methylated amorphous SiO2 as a model for SiOCH, with 2.8 Si–CH3 nm⁻² and 1.4 OH nm⁻², reaction AsH3 → AsH2* + H* (with the H going to the surface's O, opening one of the surface's Si-O bonds), surface cell area 1.45 nm²
functional: HSE06-D3(BJ)//r2SCAN+rVV10
remark: not checked against measurements; one patch of a glass that a learned potential made; the slab may have a lower form
reaction energy (from the separated reactants to the adsorbed products): 1.20 eV